First-principles data

PbZnTe2 in R3m, (0001)-plane biaxial strain: +2% by rVV10 (remark: without LO-TO splitting) → highest zone-center phonon 181 cm-1
ordered TiBr2.5I0.5 in Amm2 by rVV10 (remark: without LO-TO splitting) → highest zone-center phonon 273 cm-1
Fe5Sn in P4/mmm by hybrid DFT (HSE06) (remark: without LO-TO splitting) → highest zone-center phonon 254 cm-1
Ir2CuAl4 in R-3m by SevenNet-0 (machine-learned potential) (remark: without LO-TO splitting) → highest zone-center phonon 292 cm-1
ScTaS4 in P2/m by DFT-LDA (remark: without LO-TO splitting) → highest zone-center phonon 365 cm-1
In4AlP4Sb in Imm2 by DFT (PBEsol) (remark: without LO-TO splitting) → highest zone-center phonon 385 cm-1
ordered Mg0.25Cd0.25Zn0.5S in R3m by PET-OMAD-S (machine-learned potential) (remark: without LO-TO splitting) → highest zone-center phonon 382 cm-1
ordered W1.5Mo0.5CuRu5 in P4/mmm by PET-OMat-S (machine-learned potential) (remark: without LO-TO splitting) → highest zone-center phonon 224 cm-1
Ta7TiAu4 in I4mm by PET-OMat-S (machine-learned potential) (remark: without LO-TO splitting) → highest zone-center phonon 241 cm-1
Co4InNi in P-6m2 by hybrid DFT (HSE06) (remark: doubtful; without LO-TO splitting) → highest zone-center phonon 276 cm-1
Sr5Bi2OSe in P4/mmm by MACE-MPA-0 (machine-learned potential) (remark: without LO-TO splitting) → highest zone-center phonon 270 cm-1
Sc2OsNi in P4/mmm by DFT (PBEsol) (remark: without LO-TO splitting) → highest zone-center phonon 333 cm-1
CsRbNiH4 in I-4m2 by DFT (PBEsol) (remark: without LO-TO splitting) → highest zone-center phonon 1845 cm-1
TiAgNiGa in F-43m by DFT (PBEsol) (remark: without LO-TO splitting) → highest zone-center phonon 227 cm-1
TaNb3Ru2Si4 in Cm by PET-OMat-S (machine-learned potential) (remark: without LO-TO splitting) → highest zone-center phonon 490 cm-1
Ni2AgCu3Al2 in R3m by SevenNet-l3i5 (machine-learned potential) (remark: without LO-TO splitting) → highest zone-center phonon 313 cm-1
Co3In2 in P-3m1 by DFT (PBEsol) (remark: without LO-TO splitting) → highest zone-center phonon 241 cm-1
TiAg2Al in Fm-3m by EAM (force field) (remark: without LO-TO splitting) → highest zone-center phonon 208 cm-1
AuCu2Sn4 in C2/m by DFT (PBEsol) (remark: without LO-TO splitting) → highest zone-center phonon 160 cm-1
CdHg3Zn3Te7 in R3m by Stillinger-Weber (force field) (remark: without LO-TO splitting) → highest zone-center phonon 268 cm-1
Zr2MoSiC4 in P3m1 by MACE-MPA-0 (machine-learned potential) (remark: without LO-TO splitting) → highest zone-center phonon 690 cm-1
Pd2Ga3 in P6_3/mmc by hybrid DFT (HSE06) (remark: without LO-TO splitting) → highest zone-center phonon 196 cm-1
HRhS2 in Pmn21 by PET-MAD-S 1.6+D3(BJ) (machine-learned potential) (remark: without LO-TO splitting) → highest zone-center phonon 2586 cm-1
NbVS2Se2 in P-3m1 by rVV10 (remark: without LO-TO splitting) → highest zone-center phonon 383 cm-1